Relaxed structures from a DFT study of interstitial P in Zn2SnO4 (P4122)

They can include metastable forms and reference structures, such as a clean host or a free molecule. Learned potentials proposed many of the starting structures, and made any amorphous part.

A periodic cell (O64PSn16Zn32, charge +4, net moment 1 μB), relaxed in DD-RSH-CAM with forces of up to 0.17 eV/Å left:
113
Lattice="6.133 6.133 -8.6148 6.133 -6.133 -8.6148 -6.133 6.133 -8.6148" pbc="T T T"
Zn 4.739 6.15 -23.756
Zn 6.193 4.759 -21.692
O 4.581 3.255 -21.636
O 4.546 6.046 -21.612
O 7.676 3.251 -21.403
Zn 3.942 7.744 -20.919
O 2.882 4.556 -19.535
Sn 7.714 2.981 -19.404
O 5.964 4.96 -19.359
O 9.103 1.55 -19.271
O 2.964 1.648 -19.26
O 6.22 1.682 -19.338
O 2.875 7.78 -19.292
P 5.291 6.327 -19.167
Zn 4.218 4.153 -18.291
O 4.679 6.25 -17.736
O 7.736 2.985 -17.384
O 1.548 0.091 -17.292
O 7.699 0.123 -17.29
O 1.651 2.97 -17.34
O 1.681 6.237 -17.29
O 1.595 9.106 -17.337
O 4.545 0.061 -17.177
O 10.682 0.114 -17.173
Sn 3.04 1.398 -17.2
Zn 6.121 1.386 -17.227
Sn 9.2 1.462 -17.203
Zn 0.033 7.531 -17.226
Sn 3.037 7.688 -17.243
O 4.562 2.836 -17.077
Zn 1.556 4.597 -16.133
O 3.194 1.592 -15.158
O 9.336 1.628 -15.162
O 3.278 7.647 -15.224
Zn 4.745 0.007 -15.086
O -0.098 1.604 -15.12
O 6.027 1.588 -15.134
Sn -1.439 3.118 -15.115
O 6.01 4.599 -15.066
Zn -1.365 6.15 -15.055
O -0.057 7.732 -15.136
Sn -1.42 9.214 -15.078
O -0.081 10.718 -15.058
O 9.351 -1.581 -14.998
Sn 4.677 3.07 -15.04
O -0.066 4.578 -15.016
O 3.233 4.58 -14.971
Zn 4.75 6.168 -14.869
Zn 1.535 1.564 -13.997
Zn 7.63 1.572 -14.048
Zn 1.54 7.644 -14.005
O -1.615 3.247 -13.067
O 4.507 -2.951 -13.024
Sn 3.09 -1.455 -12.969
Sn 9.178 -1.477 -12.976
O 4.556 -0.088 -12.973
O 4.553 3.228 -13.011
O -1.558 6.057 -12.963
Zn 6.146 -1.366 -12.925
O 7.76 -0.046 -12.88
Zn 0.002 4.731 -12.914
Sn 3.068 4.695 -12.913
Zn 6.143 4.738 -12.909
O 4.558 6.042 -12.905
O 7.712 -2.921 -12.827
O 1.604 -0.089 -12.814
O 1.605 3.19 -12.762
O 7.758 3.198 -12.829
O 1.579 6.051 -12.846
Zn 4.653 1.572 -11.881
Zn -1.553 7.69 -11.871
O 2.942 -1.621 -10.88
O -3.206 4.554 -10.884
O 2.963 4.598 -10.857
Sn 7.556 -3.073 -10.772
O 6.223 -1.566 -10.837
Zn 1.883 0.03 -10.766
Zn 7.493 0.018 -10.777
Sn 7.54 3.118 -10.78
O 0.105 4.501 -10.797
O 6.212 4.59 -10.829
Zn 1.386 6.14 -10.758
O 6.231 -4.554 -10.698
O 0.127 1.361 -10.66
O 6.224 1.597 -10.702
Sn 1.562 3.155 -10.739
O 2.983 1.662 -10.645
Zn 4.654 -1.552 -9.658
Zn -1.563 4.586 -9.713
Zn 4.615 4.628 -9.677
O 1.63 0.151 -8.682
O 1.628 2.956 -8.72
Zn 6.13 -4.72 -8.61
O 4.598 0.098 -8.57
Sn 3.161 1.484 -8.573
O 4.545 -3.195 -8.528
O -1.512 2.854 -8.511
O 4.576 2.96 -8.505
Zn 0.236 1.572 -8.334
Zn -4.592 4.612 -7.564
Zn 1.558 -1.518 -7.532
Zn 1.555 4.654 -7.517
O 3.228 1.621 -6.545
O 3.209 -1.548 -6.378
O -0.09 1.569 -6.431
Sn -1.448 3.079 -6.44
O -2.944 4.505 -6.38
O -0.086 4.551 -6.406
Zn 1.6 1.557 -5.333
Sn 3.061 -1.401 -4.328
O 1.568 -0.074 -4.25
Zn -1.508 1.544 -3.202
Zn 1.405 0.013 -2.156

A periodic cell (O64PSn16Zn32, charge +3), relaxed in DD-RSH-CAM with forces of up to 0.20 eV/Å left:
113
Lattice="6.133 6.133 -8.6148 6.133 -6.133 -8.6148 -6.133 6.133 -8.6148" pbc="T T T"
Zn 4.734 6.118 -23.802
O 4.483 5.995 -21.834
Zn 6.15 4.821 -21.683
O 4.569 3.228 -21.632
O 7.662 3.267 -21.41
Zn 4.042 7.629 -20.84
O 2.895 4.552 -19.56
Sn 7.701 2.996 -19.418
O 5.966 5.082 -19.368
O 2.95 1.636 -19.274
O 9.093 1.562 -19.283
O 6.213 1.69 -19.344
O 2.776 7.78 -19.299
P 5.298 6.51 -19.205
Zn 4.314 4.256 -18.336
O 4.71 6.334 -17.723
O 7.723 2.989 -17.397
O 1.553 0.102 -17.297
O 7.687 0.128 -17.303
O 1.628 2.973 -17.348
O 1.685 6.224 -17.282
Sn 3.045 7.683 -17.267
O 1.578 9.098 -17.325
O 4.544 0.089 -17.189
O 10.675 0.114 -17.188
Sn 3.038 1.427 -17.218
Zn 6.115 1.408 -17.233
Sn 9.193 1.466 -17.218
Zn 0.053 7.516 -17.211
O 4.541 2.888 -17.105
Zn 1.547 4.596 -16.13
O 3.191 1.61 -15.174
O 9.299 1.643 -15.196
O 3.277 7.654 -15.232
Zn 4.742 0.021 -15.095
O -0.09 1.596 -15.142
O 6.022 1.609 -15.146
Sn -1.448 3.085 -15.096
Sn 4.668 3.087 -15.059
O 6.002 4.613 -15.069
O -0.046 7.704 -15.114
Sn -1.403 9.194 -15.062
O -0.064 10.691 -15.067
O -0.067 4.546 -14.991
O 3.219 4.586 -14.96
Zn -1.359 6.125 -15.033
Zn 4.735 6.179 -14.873
Zn 1.534 1.57 -14.006
Zn 7.634 1.577 -14.038
Zn 1.552 7.643 -14.002
O 4.491 -2.94 -13.037
Sn 9.156 -1.493 -13.02
Sn 3.069 -1.44 -12.978
O 4.543 -0.08 -12.987
O -1.64 3.185 -13.046
O 4.545 3.225 -13.022
Zn 6.127 -1.365 -12.931
O 7.727 -0.062 -12.904
Zn 0.003 4.695 -12.894
Sn 3.066 4.687 -12.898
Zn 6.142 4.741 -12.915
O -1.554 6.019 -12.934
O 4.552 6.045 -12.905
O 7.695 -2.934 -12.839
O 1.595 -0.067 -12.816
O 7.702 3.219 -12.832
O 1.579 6.047 -12.836
O 1.603 3.181 -12.745
Zn 4.635 1.57 -11.879
Zn -1.562 7.68 -11.876
O 2.946 -1.62 -10.886
O -3.222 4.546 -10.869
Sn 7.568 -3.061 -10.785
O 6.224 -1.561 -10.844
Zn 7.495 0.028 -10.793
Sn 7.503 3.116 -10.774
O 0.111 4.49 -10.78
O 2.963 4.583 -10.846
O 6.195 4.602 -10.821
Zn 1.373 6.133 -10.759
O 6.23 -4.54 -10.71
Zn 1.878 0.014 -10.713
O 6.189 1.593 -10.699
Sn 1.567 3.127 -10.706
O 3.022 1.646 -10.623
O 0.336 1.4 -10.437
Zn 4.663 -1.555 -9.654
Zn -1.569 4.591 -9.706
Zn 4.606 4.608 -9.665
O 1.675 2.952 -8.68
Zn 6.129 -4.707 -8.622
O 1.714 0.104 -8.6
O 4.635 0.076 -8.551
Sn 3.199 1.469 -8.558
O 4.54 -3.195 -8.526
O -1.544 2.898 -8.513
O 4.61 2.942 -8.493
Zn 0.291 1.517 -8.309
Zn -4.591 4.611 -7.576
Zn 1.574 -1.541 -7.502
Zn 1.547 4.639 -7.535
O 3.264 1.579 -6.524
Sn -1.454 3.091 -6.457
O -0.092 1.578 -6.428
O -2.949 4.523 -6.386
O 3.18 4.464 -6.424
O -0.098 4.565 -6.418
O 3.219 -1.573 -6.349
Zn 1.615 1.544 -5.341
Sn 3.058 -1.437 -4.303
O 1.577 -0.081 -4.252
Zn -1.51 1.557 -3.211
Zn 1.402 0.017 -2.161

A periodic cell (O64PSn16Zn32, charge +2, net moment 1 μB), relaxed in DD-RSH-CAM with forces of up to 0.18 eV/Å left:
113
Lattice="6.133 6.133 -8.6148 6.133 -6.133 -8.6148 -6.133 6.133 -8.6148" pbc="T T T"
Zn 4.835 6.128 -23.793
O 4.592 3.208 -21.644
Zn 6.357 4.522 -21.624
Sn 3.111 4.615 -21.516
O 4.909 5.954 -21.453
O 7.831 3.147 -21.423
Zn 3.417 8.142 -20.862
P 5.011 6.717 -20.046
O 2.98 4.533 -19.494
Sn 7.653 3.01 -19.369
O 6.334 4.512 -19.428
O 2.942 1.613 -19.281
O 6.261 1.552 -19.325
O 9.103 1.561 -19.257
O 2.634 7.794 -19.13
Zn 4.641 4.616 -18.287
O 1.589 0.124 -17.268
O 7.745 0.078 -17.263
O 7.76 2.915 -17.313
O 1.61 2.954 -17.325
O 4.562 0.094 -17.199
O 10.717 0.113 -17.189
Zn 0.029 1.45 -17.232
Zn 6.141 1.393 -17.247
Sn 3.086 1.472 -17.231
Sn 9.223 1.452 -17.21
O 1.567 6.238 -17.219
Zn -0.009 7.522 -17.188
Sn 3.029 7.619 -17.157
O 1.534 9.131 -17.231
O 4.56 2.954 -17.129
O 4.559 6.269 -17.129
Zn 1.557 4.591 -16.134
Zn 7.683 4.578 -16.147
O 3.224 1.601 -15.184
O 6.029 1.582 -15.161
Zn 4.739 -0.001 -15.099
O -0.086 1.599 -15.105
O 9.382 1.593 -15.137
Sn -1.433 3.114 -15.095
Sn 4.681 3.085 -15.082
Zn -1.391 6.154 -15.067
O -0.094 7.723 -15.111
O 3.215 7.756 -15.14
Sn -1.436 9.209 -15.091
O 3.271 -1.579 -14.973
O 6.099 -1.572 -15.018
O -0.082 4.588 -15.022
O 3.208 4.554 -14.969
O 6.054 4.561 -15.002
Zn 4.7 6.142 -15.047
O -0.062 10.687 -15.028
O 9.41 -1.518 -14.929
Zn 7.624 1.524 -14.119
Zn 1.571 1.51 -13.995
Zn 1.559 7.645 -13.993
O -1.611 3.351 -13.076
O 4.622 -2.929 -13.026
O 4.648 -0.082 -12.972
O 4.559 3.228 -13.029
O -1.588 6.109 -12.966
O 4.513 6.072 -12.97
Sn 3.185 -1.473 -12.918
Zn 6.208 -1.373 -12.931
O 1.694 -0.156 -12.898
Sn 3.058 4.685 -12.931
Zn -0.017 4.763 -12.915
Zn 6.073 4.813 -12.928
O 1.562 6.024 -12.855
O 7.74 -2.898 -12.815
O 7.926 0.002 -12.844
O 7.877 3.089 -12.753
O 1.619 3.178 -12.826
Zn 4.577 1.567 -11.871
Zn -1.519 7.7 -11.808
O 0.211 1.319 -11.064
O 3.031 -1.643 -10.867
O 2.919 4.536 -10.873
O -3.25 4.564 -10.872
O 6.27 -1.529 -10.824
Sn 1.49 3.058 -10.81
O 0.08 4.47 -10.821
O 6.158 4.652 -10.846
O 6.243 -4.505 -10.714
Sn 7.609 -3.034 -10.747
Zn 1.661 -0.137 -10.737
Zn 7.468 0.061 -10.712
O 2.917 1.578 -10.662
O 6.114 1.646 -10.661
Zn 1.404 6.098 -10.749
Sn 7.435 3.169 -10.643
Zn 4.648 -1.537 -9.667
Zn -1.572 4.579 -9.695
Zn 4.538 4.624 -9.689
O 1.513 2.87 -8.771
O 1.586 0.091 -8.674
Sn 3.072 1.463 -8.602
O 4.56 -3.19 -8.504
O 4.546 0.104 -8.547
O -1.574 2.911 -8.517
O 4.487 2.978 -8.507
Zn 0.04 1.349 -8.447
Zn -4.534 4.641 -7.506
Zn 1.565 4.585 -7.547
O 3.181 1.647 -6.562
O -0.079 1.58 -6.458
Sn -1.414 3.08 -6.459
O 3.186 -1.544 -6.367
Zn 1.553 1.582 -5.363
Sn 3.039 -1.338 -4.321
O 1.525 -0.062 -4.253
Zn -1.524 1.561 -3.22
Zn 1.407 0.059 -2.135

A periodic cell (O64PSn16Zn32, charge +1), relaxed in DD-RSH-CAM with forces of up to 0.19 eV/Å left:
113
Lattice="6.133 6.133 -8.6148 6.133 -6.133 -8.6148 -6.133 6.133 -8.6148" pbc="T T T"
Zn 4.765 6.145 -23.649
O 4.536 3.204 -21.595
O 4.538 6.032 -21.589
Zn 6.129 4.749 -21.526
O 7.706 3.243 -21.426
Zn 4.531 7.663 -20.466
O 2.903 4.535 -19.482
Sn 7.59 3.131 -19.374
O 6.207 4.574 -19.406
O 2.903 1.586 -19.27
O 6.173 1.657 -19.336
O 9.109 1.796 -19.265
O 2.908 7.712 -19.278
Zn 4.547 4.609 -18.311
O 1.589 0.084 -17.258
Sn 9.286 1.476 -17.289
Zn 6.014 1.571 -17.273
O 7.671 2.795 -17.312
O 1.567 2.925 -17.342
O 1.567 6.234 -17.285
O 1.576 9.076 -17.336
O 4.585 0.136 -17.198
Zn 0.065 1.479 -17.177
Sn 3.048 1.457 -17.223
O 4.528 6.232 -17.175
Zn -0.016 7.487 -17.203
Sn 3.051 7.605 -17.231
O 10.826 0.205 -17.076
O 4.5 2.957 -17.125
Zn 1.49 4.595 -16.189
Zn 7.662 4.526 -16.124
O 3.188 1.596 -15.171
O 6.031 1.572 -15.165
O 9.282 1.557 -15.24
O 3.174 7.759 -15.196
Zn 4.722 0.009 -15.077
O -0.089 1.614 -15.058
Sn -1.502 3.046 -15.076
Sn 4.656 3.058 -15.059
O 3.166 4.517 -15.065
Zn -1.407 6.107 -15.055
Zn 4.762 6.126 -15.124
O -0.102 7.669 -15.075
O 3.199 -1.56 -14.966
O 6.009 -1.572 -14.998
O -0.131 4.516 -15.046
O 6.024 4.517 -15.033
Sn -1.452 9.133 -15.003
O -0.111 10.658 -15.045
Zn 1.54 7.768 -14.057
Zn 7.654 1.541 -14.005
Zn 1.549 1.581 -13.96
Sn 3.002 4.774 -13.083
O 1.444 6.05 -13.107
O 4.546 6.083 -13.122
O 4.514 -2.905 -13.021
O 4.536 -0.049 -12.966
O -1.647 3.167 -13.034
O 4.466 3.261 -13.009
Zn -0.073 4.638 -12.998
O -1.624 6.025 -12.965
Sn 9.184 -1.455 -12.905
Sn 3.059 -1.416 -12.917
Zn 6.099 -1.375 -12.898
O 1.56 -0.067 -12.867
O 7.701 -0.095 -12.882
Zn 6.076 4.746 -12.903
O 7.717 -2.937 -12.824
O 7.682 3.188 -12.822
O 1.613 3.267 -12.751
Zn -1.64 7.676 -11.868
Zn 4.573 7.656 -11.879
Zn 4.531 1.575 -11.803
O 3.014 5.494 -11.179
Zn 1.052 6.251 -11.17
O 2.909 -1.525 -10.866
O -3.232 4.529 -10.876
O -0.054 4.592 -10.902
Sn 7.554 -3.075 -10.784
O 6.209 -1.578 -10.823
Zn 1.402 0.012 -10.753
Zn 7.503 0.002 -10.766
Sn 7.574 3.044 -10.776
O 6.25 4.551 -10.774
O 6.206 -4.56 -10.731
O 0.019 1.547 -10.703
O 6.197 1.577 -10.722
Sn 1.292 3.034 -10.696
O 2.888 1.578 -10.605
P 2.83 4.713 -9.835
Zn 4.573 -1.539 -9.705
Zn -1.616 4.603 -9.684
Zn 5.043 4.533 -9.272
O 1.972 5.768 -8.928
O 1.568 -0.005 -8.646
Sn 3.052 1.372 -8.563
O 4.536 -3.158 -8.501
O 4.542 0.034 -8.534
Zn 0 1.316 -8.546
O 1.494 2.726 -8.516
O -1.621 2.958 -8.5
O 4.627 2.774 -8.398
Zn -4.562 4.58 -7.51
Zn 1.525 4.278 -7.311
O 3.188 1.537 -6.505
O -0.12 1.588 -6.473
Sn -1.483 3.066 -6.448
O 3.16 -1.63 -6.343
O 3.206 4.485 -6.329
Zn 1.518 1.513 -5.361
Sn 3.022 -1.465 -4.303
O 1.534 -0.114 -4.242
Zn 1.388 0.004 -2.145

A periodic cell (O64PSn16Zn32, net moment 1 μB), relaxed in DD-RSH-CAM with forces of up to 0.32 eV/Å left:
113
Lattice="6.133 6.133 -8.6148 6.133 -6.133 -8.6148 -6.133 6.133 -8.6148" pbc="T T T"
Zn 4.769 6.138 -23.711
O 6.066 4.567 -23.621
O 4.465 5.988 -21.702
O 4.537 3.191 -21.642
Zn 6.123 4.767 -21.489
O 7.769 3.191 -21.442
Zn 3.849 7.683 -20.948
O 6.246 4.416 -19.47
O 2.939 4.543 -19.511
Sn 7.615 3.005 -19.406
O 2.931 1.596 -19.279
O 6.234 1.553 -19.331
O 9.097 1.568 -19.273
O 2.788 7.682 -19.28
Zn 4.633 4.65 -18.326
O 1.582 0.102 -17.278
O 7.731 0.088 -17.259
Zn 6.124 1.382 -17.253
O 1.6 2.945 -17.329
O 7.742 2.909 -17.343
O 1.565 6.238 -17.268
O 1.608 9.083 -17.328
O 4.545 0.081 -17.19
O 10.707 0.107 -17.156
Zn 0.022 1.418 -17.221
Sn 9.207 1.448 -17.214
Sn 3.073 1.458 -17.227
Zn 0.022 7.549 -17.22
Sn 3.073 7.575 -17.224
O 4.543 2.932 -17.134
O 4.45 6.144 -17.015
Zn 1.577 4.608 -16.151
Zn 7.702 4.528 -16.122
O 3.194 1.601 -15.176
O 6.015 1.574 -15.154
O 9.332 1.632 -15.168
O 3.197 7.772 -15.173
Zn 4.713 0.001 -15.09
O -0.091 1.617 -15.124
Sn -1.437 3.126 -15.128
Sn 4.67 3.077 -15.091
Zn -1.374 6.16 -15.07
O -0.071 7.732 -15.125
Sn -1.424 9.214 -15.065
O 3.212 -1.572 -14.981
O 6.059 4.537 -15.012
O -0.067 4.593 -15.037
O 3.215 4.552 -14.971
Zn 4.703 6.129 -15.027
Zn 7.611 1.549 -14.064
Zn 1.564 7.707 -14.012
Zn 1.529 1.585 -13.949
O -1.66 3.291 -13.133
O 4.553 -2.915 -13.034
Sn 9.16 -1.509 -12.957
O 4.554 -0.084 -12.973
O 4.568 3.219 -13.033
O -1.572 6.074 -12.974
O 4.58 6.067 -12.968
Sn 3.072 -1.452 -12.935
Zn 6.122 -1.387 -12.926
O 7.727 -0.068 -12.894
O 1.661 3.3 -12.87
Sn 3.096 4.721 -12.937
Zn 6.136 4.727 -12.93
Zn 0.034 4.796 -12.924
O 1.622 6.091 -12.879
O 7.697 -2.942 -12.817
O 1.596 -0.091 -12.828
O 7.77 3.165 -12.816
Zn 4.579 1.56 -11.854
Zn -1.532 7.693 -11.833
P -0.298 1.791 -11.273
O 2.979 -1.633 -10.869
O -3.201 4.539 -10.891
O 3.017 4.585 -10.863
Sn 7.6 -3.051 -10.756
O 6.234 -1.568 -10.827
Zn 7.488 0.014 -10.757
Sn 7.556 3.09 -10.756
O 6.232 4.587 -10.826
O 0.143 4.683 -10.82
Zn 1.437 6.178 -10.779
O 6.238 -4.535 -10.711
O 6.182 1.614 -10.713
Sn 1.575 3.19 -10.744
Zn 1.607 -0.162 -10.64
O 2.952 1.57 -10.63
O -0.175 0.644 -10.242
Zn 4.62 -1.531 -9.682
Zn -1.517 4.576 -9.73
Zn 4.636 4.609 -9.659
O 1.609 2.901 -8.695
O 1.701 0.045 -8.56
O 4.601 0.102 -8.563
Sn 3.119 1.461 -8.587
O 4.547 -3.193 -8.533
O -1.57 2.901 -8.522
O 4.569 2.953 -8.499
Zn 0.083 1.266 -8.387
Zn -4.574 4.598 -7.535
Zn 1.545 4.576 -7.538
O 3.235 1.6 -6.546
Sn -1.454 3.079 -6.471
O 3.207 -1.538 -6.391
O -0.089 1.582 -6.446
O 3.18 4.49 -6.385
O -0.093 4.559 -6.417
Zn 1.578 1.551 -5.375
Sn 3.059 -1.402 -4.333
O 1.566 -0.081 -4.26
Zn -1.515 1.573 -3.233
Zn 1.417 0.02 -2.15

A periodic cell (O64PSn16Zn32, charge -1), relaxed in DD-RSH-CAM with forces of up to 0.11 eV/Å left:
113
Lattice="6.133 6.133 -8.6148 6.133 -6.133 -8.6148 -6.133 6.133 -8.6148" pbc="T T T"
Zn 4.729 6.136 -23.696
O 6.059 4.578 -23.608
O 4.436 5.996 -21.682
O 4.516 3.184 -21.641
O 7.807 3.14 -21.438
Zn 6.098 4.77 -21.449
Zn 3.894 7.71 -20.845
O 6.18 4.322 -19.506
O 2.92 4.537 -19.51
Sn 7.612 3 -19.409
O 6.246 1.536 -19.328
O 2.93 1.592 -19.272
O 9.116 1.571 -19.268
O 2.728 7.674 -19.275
Zn 4.633 4.619 -18.341
O 7.75 2.916 -17.351
O 1.583 0.097 -17.276
O 7.749 0.092 -17.261
Zn 6.127 1.359 -17.257
O 1.599 2.937 -17.319
O 1.56 6.232 -17.256
O 1.593 9.087 -17.325
O 4.555 0.06 -17.221
Zn 0.039 1.416 -17.183
Sn 3.09 1.448 -17.213
Sn 9.212 1.459 -17.212
O 4.559 2.941 -17.161
Zn 0.022 7.553 -17.213
Sn 3.066 7.576 -17.239
O 10.712 0.115 -17.148
O 4.461 6.155 -17.077
Zn 7.702 4.529 -16.132
Zn 1.578 4.591 -16.133
O 3.286 1.573 -15.211
O 6.054 1.577 -15.165
O 9.318 1.641 -15.172
O 3.218 7.753 -15.194
Zn 4.698 0.02 -15.089
O -0.139 1.616 -15.104
Sn -1.46 3.138 -15.118
Sn 4.674 3.059 -15.106
Zn 4.713 6.121 -15.066
Zn -1.387 6.169 -15.073
O -0.069 7.739 -15.123
Sn -1.423 9.223 -15.054
O 6.058 4.537 -15.032
O -0.081 4.603 -15.039
O 3.24 4.569 -14.99
Zn 7.624 1.55 -14.051
Zn 1.583 7.707 -14.035
Zn 1.037 1.568 -13.494
O 4.588 -2.945 -13.058
O -1.684 3.301 -13.131
Sn 3.1 -1.508 -12.952
Sn 9.146 -1.511 -12.95
O 4.562 -0.11 -12.967
O 4.58 3.229 -13.041
O -1.578 6.088 -12.975
O 4.606 6.076 -12.984
Zn 6.126 -1.399 -12.937
O 7.706 -0.078 -12.891
O 1.652 3.411 -12.866
Sn 3.117 4.742 -12.95
Zn 6.144 4.721 -12.95
Zn 0.052 4.842 -12.926
O 1.653 6.128 -12.889
O 7.686 -2.95 -12.816
O 1.621 -0.21 -12.81
O 7.744 3.184 -12.814
Zn 4.564 1.562 -11.88
Zn -1.523 7.7 -11.814
P -0.205 1.759 -11.374
O 2.998 -1.661 -10.864
O -3.218 4.539 -10.893
O 3.016 4.6 -10.862
O 6.227 -1.578 -10.818
Zn 7.454 0.013 -10.758
Sn 7.526 3.1 -10.753
O 6.216 4.602 -10.823
O 0.144 4.757 -10.827
Zn 1.474 6.198 -10.789
O 6.235 -4.538 -10.697
Sn 7.598 -3.059 -10.744
Zn 1.734 -0.126 -10.677
O 6.157 1.62 -10.713
Sn 1.523 3.228 -10.733
O 2.974 1.595 -10.632
O -0.005 0.59 -10.315
Zn -1.505 4.55 -9.76
Zn 4.623 -1.526 -9.665
Zn 4.62 4.62 -9.656
O 1.63 2.935 -8.688
O 4.601 0.118 -8.562
Sn 3.118 1.49 -8.59
O 4.55 -3.184 -8.524
O 1.739 0.048 -8.537
Zn 0.067 1.219 -8.477
O -1.579 2.896 -8.545
O 4.578 2.972 -8.488
Zn -4.574 4.609 -7.519
Zn 1.547 4.591 -7.538
O -0.072 1.568 -6.504
O 3.241 1.615 -6.545
Sn -1.43 3.069 -6.51
O 3.198 -1.524 -6.385
O -2.908 4.526 -6.38
O 3.179 4.504 -6.379
O -0.091 4.562 -6.427
Zn 1.573 1.551 -5.398
Sn 3.053 -1.392 -4.328
O 1.561 -0.069 -4.262
Zn -1.505 1.566 -3.233
Zn 1.414 0.021 -2.141

A periodic cell (O64PSn16Zn32, net moment 1 μB), relaxed in DD-RSH-CAM with forces of up to 0.16 eV/Å left:
113
Lattice="6.133 6.133 -8.6148 6.133 -6.133 -8.6148 -6.133 6.133 -8.6148" pbc="T T T"
Zn 4.849 6.139 -23.71
O 4.574 3.171 -21.65
Zn 6.341 4.498 -21.591
Sn 3.114 4.618 -21.519
O 4.884 5.866 -21.511
O 7.847 3.13 -21.43
Zn 3.561 8.246 -20.791
P 4.933 6.69 -20.041
O 2.927 4.518 -19.498
Sn 7.688 2.971 -19.371
O 6.383 4.444 -19.44
O 6.279 1.521 -19.32
O 2.937 1.607 -19.282
O 9.13 1.528 -19.243
O 2.609 7.791 -19.093
Zn 4.654 4.753 -18.392
O 1.605 0.13 -17.261
O 7.751 0.066 -17.253
O 1.6 2.95 -17.324
O 7.779 2.894 -17.305
O 4.574 0.109 -17.195
O 10.732 0.093 -17.151
Zn 0.036 1.435 -17.213
Zn 6.154 1.409 -17.241
Sn 9.237 1.43 -17.184
Sn 3.101 1.495 -17.236
O 1.553 6.237 -17.215
O 1.515 9.144 -17.226
O 4.566 2.985 -17.146
O 4.539 6.282 -17.059
Sn 3.012 7.624 -17.138
Zn 7.682 4.569 -16.156
Zn 1.57 4.59 -16.144
O 3.237 1.609 -15.185
Zn 4.752 0.014 -15.096
O -0.072 1.615 -15.098
O 6.054 1.595 -15.149
O 9.402 1.602 -15.119
Sn -1.419 3.135 -15.1
Sn 4.697 3.098 -15.1
O -0.073 4.615 -15.053
Zn -1.397 6.163 -15.086
O -0.094 7.723 -15.126
O 3.201 7.776 -15.125
Sn -1.441 9.208 -15.096
O 3.271 -1.568 -14.975
O 3.208 4.553 -14.963
O 6.07 4.569 -14.988
Zn 4.707 6.152 -15.033
O -0.056 10.673 -15.023
O 9.391 -1.541 -14.941
Zn 7.655 1.521 -14.071
Zn 1.582 1.503 -13.997
Zn 1.548 7.646 -13.997
O -1.567 3.473 -13.104
O 4.627 -2.929 -13.029
O 4.64 -0.077 -12.981
O 4.569 3.23 -13.033
O 4.508 6.07 -12.969
O -1.597 6.158 -12.983
Sn 3.181 -1.471 -12.92
Zn 6.209 -1.368 -12.938
O 1.687 -0.161 -12.904
O 7.857 -0.05 -12.858
Sn 3.052 4.672 -12.925
Zn -0.021 4.813 -12.924
Zn 6.07 4.814 -12.92
O 1.567 6.028 -12.852
O 7.732 -2.914 -12.822
O 1.615 3.17 -12.845
O 7.931 3.088 -12.738
Zn 4.567 1.566 -11.873
Zn -1.512 7.715 -11.793
O 0.203 1.295 -10.999
O 3.042 -1.653 -10.872
O 2.902 4.509 -10.871
O -3.245 4.576 -10.875
Sn 7.59 -3.043 -10.754
O 6.251 -1.535 -10.823
Sn 1.441 3.016 -10.834
O 0.068 4.473 -10.823
O 6.153 4.653 -10.846
O 6.234 -4.522 -10.704
Zn 1.612 -0.158 -10.742
Zn 7.481 0.052 -10.728
O 2.913 1.565 -10.676
O 6.11 1.644 -10.675
Zn 1.406 6.062 -10.724
Sn 7.435 3.167 -10.648
Zn 4.643 -1.541 -9.671
Zn -1.574 4.594 -9.69
Zn 4.527 4.617 -9.682
O 1.502 2.862 -8.779
O 1.576 0.076 -8.675
O 4.539 0.102 -8.562
Zn 6.113 1.389 -8.591
Sn 3.057 1.456 -8.619
O 4.568 -3.198 -8.506
Zn 0.022 1.343 -8.484
O -1.591 2.926 -8.521
O 4.485 2.967 -8.517
Zn -4.54 4.646 -7.499
Zn 1.569 4.565 -7.546
O 3.177 1.635 -6.578
O -0.077 1.589 -6.471
Sn -1.413 3.087 -6.467
O 3.182 -1.527 -6.386
O -0.04 4.567 -6.415
Zn 1.553 1.593 -5.378
Sn 3.037 -1.297 -4.337
O 1.509 -0.046 -4.25
Zn -1.518 1.56 -3.224
Zn 1.412 0.053 -2.12
